Formula	System	Theory	Remark	Result
a-HfO2 (6.7 OH/nm²)	reaction O-[C4H12NSi]* + Hf(NO3)4 → O-Hf(NO3)3* + [C4H12NSi]NO3 at a full inhibitor layer of bis(dimethylamino)dimethylsilane (bound by SiMe2(NMe2)2 + H* → SiC4H12N* + C2H7N; 1.7 per nm²), 1.19 nm² supercell	HSE06-D3(BJ)//r2SCAN+rVV10	not checked against measurements; an unconfirmed saddle; one patch of a glass that a learned potential made	ΔE‡ relative to the separated reactants 1.52 eV; E_a from the adsorbed state 2.18 eV
(2×1) oxygen-covered W(110) surface (½ ML in threefold sites)	reaction [C4H9S]* + HfCl4 → Cl* + [C4H9S]HfCl3* at a full inhibitor layer of butanethiol (bound by BuSH → C4H9S* + ½ H2; 5.3 per nm²), less one molecule per cell,, 1.70 nm² supercell	rev-vdW-DF2//r2SCAN+rVV10	not checked against measurements; the reference layer relaxed to a lower form	energy change of reaction from isolated reactants to adsorbed products -0.59 eV; E(separated products) − E(separated reactants) 1.29 eV
bare TiN(100) surface	reaction Ru(tmm)(CO)3 → Ru(tmm)(CO)2* + CO* (Ru(tmm)(CO)3 = tricarbonyl(trimethylenemethane)ruthenium) at a full inhibitor layer of butanoic acid (bound by nPrCOOH → C4H7O2* + ½ H2; 5.6 per nm²), 1.78 nm² supercell	r2SCAN+rVV10	not checked against measurements; from a constrained structure, not a true saddle; its electronic state is in doubt	E_a from the adsorbed state 4.70 eV
Ru(0001) (clean surface)	tetrakis(dimethylamido)hafnium adsorbed on a full inhibitor layer of diethyl disulfide (bound by Et2S2 → 2 C2H5S*; 2.5 per nm²), less one molecule per cell,, A = 1.57 nm², P = 10 Pa	transition-state theory on r2SCAN+rVV10	not checked against measurements; with estimated vibrations	log10(equilibrium coverage) of the molecularly adsorbed species at 250 °C, as a fraction of sites and with reactions neglected -4.9
amorphous SiO2 with 4.1 OH per nm², carrying the product of O-H* + CoCp(CO)2 → O-Co(CO)2* + CpH	reaction Co(CO)2* + H2 → Co(CO)(H2)* + CO, 1.45 nm² cell, gas at 10 Pa	transition-state theory on r2SCAN+rVV10	not checked against measurements; a lower path may exist; no saddle was found; one patch of a glass that a learned potential made; the precursor's own reaction is doubtful; the slab has a lower form	log10 of the fraction of impinging molecules that react at 250 °C -12.9
Cu(110) (clean surface)	reaction MoCl5 → MoCl4* + Cl* at a full inhibitor layer of butanethiol (bound by BuSH → C4H9S* + ½ H2; 5.6 per nm²), less one molecule per cell,, A = 1.08 nm², P = 10 Pa	transition-state theory on r2SCAN+rVV10	not checked against measurements; from a constrained structure, not a true saddle; the inhibitors move aside, over an unknown barrier; the top may be a constrained point on the way into the layer; with estimated vibrations	base-10 logarithm of the reverse rate coefficient in s⁻¹ at 400 °C -3.4; log10 of the fraction of impinging molecules that react at 400 °C 0.0
a-Al2O3 (7.2 OH/nm²)	reaction O-H* + SiMe2(C2H4CF3)(NMe2) → O-SiMe2(C2H4CF3)* + HNMe2 (SiMe2(C2H4CF3)(NMe2) = (dimethylamino)dimethyl(3,3,3-trifluoropropyl)silane), 1.11 nm² supercell	optB88-vdW//r2SCAN+rVV10	not checked against measurements; one patch of a glass that a learned potential made; the slab has a lower form	energy change of reaction from isolated reactants to adsorbed products -2.27 eV; desorption energy of the gaseous by-product 0.93 eV